Simulation summary

Task: estimate the r2SCAN result for V_N near the interfaces of SiO2 on polar-terminated Al0.25Ga0.75N (5.8-Å depth in Al0.25Ga0.75N relative to interface 2, (000-1) (N-polar) Al0.25Ga0.75N face adjoining SiO2, bonded to 2 Al plus 2 Ga atoms) (remark: one site in one model; includes a wider rearrangement of the stack; not converged with the cell's size; an unsure charge correction; the same calculation in HSE06 missed its lab check).
Answer: effective correlation energy U (charge +2) -0.11 eV

Q: What does r2SCAN give for a silicon vacancy (V_Si) in the vicinity of the Si(001)-Si3N4 interface (Δz = 9.3 Å into Si from interface 1, site with coordination 4 (all Si)) (remark: one site in one model; a nearby site is lower; a lower state of another sort isn't counted; the defect moves or rebonds away from this site; the same calculation in HSE06 missed its lab check)?
A: The effective correlation energy U (charge 0) is 0.27 eV.

Task: estimate the HSE06 result for a P vacancy near the interface of pseudomorphic In0.5Ga0.5P on GaAs(001) (3.5 Å into the In0.5Ga0.5P from interface 1, at a site bonded to 2 Ga + 2 In) (remark: one site in one model; includes a wider rearrangement of the stack; this method missed its lab check).
Answer: effective correlation energy U (charge -1) 0.52 eV

Task: estimate the TASK result for interstitial O near the interface of amorphous ZrO2 on amorphous Al2O3 (5.3 Å into the amorphous ZrO2 from interface 1, bonded to 1 O + 2 Zr at charge +2, bonded to 3 Zr at charge -2) (remark: one site in one model; not converged with the cell's size; its depth differs with its charge; the same calculation in HSE06 missed its lab check).
Answer: effective correlation energy U (charge 0) 0.58 eV and effective correlation energy U (charge -1) -1.17 eV